[r2SCAN meta-GGA] rhombohedral La3SiN3Se2 (R-3, rhombohedral): distance to the next valence band = 0.00 eV
[r²SCAN+rVV10] monoclinic C16H12N6O6 (P21/c, monoclinic): distance to the next valence band = 0.00 eV